Compound & Space group & Functional & TD-DFT optical penetration depth δ$_{p}$ at λ = 30.4 nm [nm] & TD-DFT optical penetration depth δ$_{p}$ at λ = 58.4 nm [nm] & 30.4 nm reflectivity calculated with time-dependent DFT [%] & 58.4 nm reflectivity calculated with time-dependent DFT [%] \\
\hline
Gd$_{2}$Mo$_{2}$C$_{3}$ & C2/m & DFT (LDA) & 13.4 & 10.1 & 1.32 & 6.9 \\